Within r2SCAN with HSE06 band edges, a crystalline Os/amorphous Al₂O₃ stack (remark: a learned potential made the glass; doubtful) is found to have a φ_Bp of 3.52 eV.

a crystalline Zr₃Mg/amorphous ZrO₂ stack was studied in r2SCAN with HSE06 band edges (remark: a learned potential made the glass; doubtful), where its φ_Bp equals 4.249 eV.

a crystalline ReRu/amorphous HfO₂ stack, interfacial oxygen 4.5 nm⁻² was studied in r2SCAN with HSE06 band edges (remark: a learned potential made the glass; doubtful), where its φ_Bp equals 3.081 eV.

Within r2SCAN with HSE06 band edges, Ir3Ag on amorphous SiO2 (remark: a learned potential made the glass; doubtful) is found to have a φ_Bp of 5.052 eV.

CrHf on amorphous Al2O3 was studied in r2SCAN with HSE06 band edges (remark: a learned potential made the glass; doubtful), where its φ_Bp equals 4.80 eV.

largely disordered LaRe on amorphous HfO2 with 7 O/nm² between them was studied in r2SCAN with HSE06 band edges (remark: a learned potential made the glass; doubtful), where its φ_Bp equals 4.609 eV.

AuMo on amorphous ZrO2 was studied in r2SCAN with HSE06 band edges (remark: a learned potential made the glass; doubtful), where its φ_Bp equals 3.538 eV.

Within r2SCAN with hybrid band edges, amorphous Zr₀.₉Sr₀.₁O₁.₉/4H-SiC (remark: a learned potential made the glass) is found to have a valence band discontinuity (barrier for holes) of 2.138 eV.

Within r2SCAN+rVV10 with HSE06 band edges, the HfTe₂–monolayer PbI₂ interface (remark: this method failed a lab check: a barrier's change between two contacts, against spectra) is found to have a φ_Bp of 1.932 eV.

a crystalline Cu₃Ni/amorphous ZrO₂ stack was studied in r2SCAN with HSE06 band edges (remark: a learned potential made the glass; doubtful), where its φ_Bp equals 3.309 eV.

a MoPb/amorphous HfSiO₄ stack was studied in r2SCAN with HSE06 band edges (remark: a learned potential made the glass; doubtful), where its φ_Bp equals 4.548 eV.

a Ni₃Lu/amorphous HfO₂ stack was studied in r2SCAN with HSE06 band edges (remark: a learned potential made the glass; doubtful), where its φ_Bp equals 4.111 eV.

a crystalline Mo/amorphous HfSiO₄ stack was studied in r2SCAN with HSE06 band edges (remark: a learned potential made the glass; doubtful), where its φ_Bp equals 4.271 eV.

Within r2SCAN with hybrid band edges, amorphous Y₀.₈Ga₀.₂O₀.₉₁N₀.₃₉/4H-SiC (remark: a learned potential made the glass) is found to have a valence band discontinuity (barrier for holes) of 0.821 eV.

Within r2SCAN with HSE06 band edges, a Sr₃Be/amorphous SiO₂ stack (remark: a learned potential made the glass; doubtful) is found to have a φ_Bp of 6.339 eV.

Within r2SCAN with HSE06 band edges, a crystalline WC/amorphous ZrO₂ stack (remark: a learned potential made the glass; doubtful) is found to have a φ_Bp of 3.866 eV.

Within r2SCAN with hybrid band edges, amorphous ZnO₀.₇₃N₀.₁₈/4H-SiC (remark: a learned potential made the glass) is found to have a valence band discontinuity (barrier for holes) of 1.337 eV.

a crystalline NbZrC₂/amorphous Al₂O₃ stack, interfacial oxygen 4.5 nm⁻² was studied in r2SCAN with HSE06 band edges (remark: a learned potential made the glass; doubtful), where its φ_Bp equals 4.49 eV.

amorphous Nb0.9Ta0.1O2.5 on GaN was studied in r2SCAN with hybrid band edges (remark: a learned potential made the glass), where its valence band discontinuity (barrier for holes) equals 1.262 eV.

Within r2SCAN with HSE06 band edges, a largely disordered BeZn/amorphous ZrO₂ stack, interfacial oxygen 7 nm⁻² (remark: a learned potential made the glass; doubtful) is found to have a φ_Bp of 4.152 eV.

Within r2SCAN with HSE06 band edges, a crystalline HfAlN₂/amorphous Al₂O₃ stack, interfacial oxygen 2 nm⁻² (remark: a learned potential made the glass; doubtful) is found to have a φ_Bp of 5.248 eV.

Within r2SCAN with HSE06 band edges, a crystalline Ti₃NbN₄/amorphous HfSiO₄ stack (remark: a learned potential made the glass; doubtful) is found to have a φ_Bp of 4.774 eV.

a crystalline AgPt/amorphous Al₂O₃ stack, interfacial oxygen 7 nm⁻² was studied in r2SCAN with HSE06 band edges (remark: a learned potential made the glass; doubtful), where its φ_Bp equals 1.927 eV.

amorphous Ta₀.₉Ca₀.₁O₂.₃₅/GaN was studied in r2SCAN with hybrid band edges (remark: a learned potential made the glass), where its valence band discontinuity (barrier for holes) equals 1.102 eV.